Crystal; Symmetry; Case; Theory; Remark; Formation energy [eV]
Mn6ZnGeN2; P4/mmm; neutral N vacancy, 40-atom cell, from the pure elements; SevenNet-0 (machine-learned potential); -; 1.25
Sc2CuGa2; P4/mbm; neutral scandium vacancy (V_{Sc}), supercell size: 30 atoms, reference: pure elements; r²SCAN+SOC; doubtful: it includes the strain energy of another functional's geometry; 3.27